dried a-SiO2 with strained, exposed Si atoms and 1.4 free OH groups per nm², C atom (in C2H6N; bonded to 3 H and N; one of 2 alike) of reacted Mo(NMe2)4 (split into C6H18MoN3 (on O) and C2H6N (on Si)), coverage 0.69 per nm² by r²SCAN on r²SCAN+rVV10 geometries (remark: one small patch, and a learned potential made the glass; the surface is metastable, as it has a lower form; other products may be lower) => Bader charge of C (ground state) 0.35 e, Bader charge of C (with the core hole, counting its charge) -0.75 e, adsorbate's gain of Bader electrons with the core hole (which overstates the charge transfer) 0.10, range of the initial-state C 1s shifts over the like atoms (highest less lowest) 0.29 eV
a-Al2O3/a-InGa3Zn2O8 stack, O atom (bonded to 3 Al at 1.75 to 1.96 Å; 2.3 Å from the defect's centre; 5.4 Å into the amorphous Al2O3 from the interface) at an O vacancy (charge +2; 5.2 Å into the amorphous Al2O3 from the interface) in a stack by PBEsol ΔSCF on HSE06 geometries (remark: atoms' shifts narrowly missed their lab check; one small model of the interface) => core-level O 1s binding-energy shift (relative to the same atom without the defect) 0.86 eV, initial-state part of the O 1s shift (relative to the same atom without the defect) 0.97 eV, final-state (screening) part of the O 1s shift (relative to the same atom without the defect) -0.11 eV
amorphous HfO2 surface with an OH density of 6.7 nm⁻², reaction [C5H7O2]* + Hf(NMe2)4 → NMe2* + [C5H7O2]Hf(NMe2)3* (Hf(NMe2)4 = tetrakis(dimethylamido)hafnium) at a full inhibitor layer of acetylacetone (enol) (bound by Hacac + OH* → C5H7O2* + H2O; 3.3 per nm²), 1.19 nm² cell, gas at 10 Pa by transition-state theory on r²SCAN+rVV10 (remark: not checked against measurements; from a constrained structure, not a true saddle; one patch of a glass that a learned potential made; with estimated vibrations) => Arrhenius activation energy of the reaction from the adsorbed state (250 °C) 1.95 eV, log10 of the prefactor of the reaction from the adsorbed state in s⁻¹ (250 °C) 8.7, log10 of the rate constant of the reaction from the adsorbed state in s⁻¹ (250 °C) -10.1, log10 of the reaction probability per collision (250 °C) -23.1
initially bare Si0.5Ge0.5(100), with buckled dimers (p(2×2)), after adsorbing 9.8 F per nm², reaction HF(g) → F(surface) + 1/2 H2(g), 1.23 nm² cell by HSE06//r²SCAN+rVV10 (remark: r2SCAN+rVV10 missed its lab check on metals; a rebuilt layer, which a real surface needn't reach; one random arrangement of the alloy) => mean reaction energy (from zero up to this coverage) -1.50 eV